Calculated properties

Calculations on the RbSnInCl₆ (112̄0) surface (space group P312, #149) (7.0-Å-thick slab) with MS1 (remark: doubtful: it includes the strain energy of another functional's geometry) yield a surface energy γ of 0.05 J/m2.

Calculations on the ordered Li₂S₀.₅Se₀.₅ (1 0 1) surface (space group P4/mmm, #123) (13.4-Å-thick slab) with DFT (LDA) (remark: doubtful: it includes the strain energy of another functional's geometry) yield a surface energy γ of 0.41 J/m2.

With PET-OMat-S+D3(BJ) (machine-learned potential), we obtain for the ordered Bi₂S₂.₅Se₀.₅ (0 1 0) surface (space group C2/m, #12) (4.0-Å-thick slab) a surface energy γ of 0.35 J/m2.

Calculations on the (100) surface of Sr2MgBi2 (space group Cmc21) (7.3 Å film) with DFT-PBEsol yield a surface energy γ of 0.75 J/m2.

Calculations on the ordered InP₀.₈As₀.₂ (112̄0) surface (space group R3̄m, #166) (5.8-Å-thick slab) with DFT-PBEsol yield a surface energy γ of 0.85 J/m2.

Calculations on the ordered Mg₀.₅Zn₀.₅S (112̄0) surface (space group P3m1, #156) (9.7-Å-thick slab) with hybrid DFT (HSE06) yield a surface energy γ of 0.48 J/m2.

Calculations on the Pb₄CdS₅ (1 0 0) surface (space group Immm, #71) (4.1-Å-thick slab) with DFT (r2SCAN) (remark: doubtful: the cells may differ in a second way, such as a distortion that only some of them made, so their differences needn't come from the stated change) yield a surface energy γ of 0.23 J/m2.

With hybrid DFT (HSE06), we obtain for the V₇Sn (1 0 0) surface (space group I4/mmm, #139) (6.4-Å-thick slab) (remark: doubtful: it includes the strain energy of another functional's geometry) a surface energy γ of 2.58 J/m2.

With DFT-PBEsol, we obtain for the ScNi₄As₂ (0 0 1) surface (space group P4₂/mnm, #136) (5.6-Å-thick slab) a surface energy γ of 1.86 J/m2.

Calculations on the CsZnInP₂ (0 1 0) surface (space group C2/m, #12) (6.2-Å-thick slab) with hybrid DFT (HSE06) yield a surface energy γ of 0.50 J/m2.

With BLYP, we obtain for the HfPd₂Au (1 1 0) surface (space group P4/mmm, #123) (4.8-Å-thick slab) (remark: doubtful: it includes the strain energy of another functional's geometry) a surface energy γ of 0.68 J/m2.

Calculations on the UIrAl (101̄0) surface (space group P6̄2m, #189) (11.8-Å-thick slab) with DFT (r2SCAN) (remark: doubtful: it includes the strain energy of another functional's geometry) yield a surface energy γ of 1.70 J/m2.

Calculations on the La₂Au (0 0 1) surface (space group Pnma, #62) (9.4-Å-thick slab) with r2SCAN+SOC (remark: doubtful: it includes the strain energy of another functional's geometry) yield a surface energy γ of 0.82 J/m2.

With r2SCAN+SOC, we obtain for the (11-20) surface of TaNbInC (space group P-6m2) (4.7 Å film) (remark: doubtful: it includes the strain energy of another functional's geometry) a surface energy γ of 2.26 J/m2.

With DFT (r2SCAN), we obtain for the Ca₃InN₃ (0001) surface (space group P6₃/m, #176) (10.0-Å-thick slab) a surface energy γ of 0.63 J/m2.

With r2SCAN+rVV10, we obtain for the (010) surface of Pd3Sb2 (space group Ibam) (16.3 Å film) a surface energy γ of 0.83 J/m2.